- Ge3Si3N8 [R-3m]: HSE06@PBE theoretical smallest direct gap 2.809 eV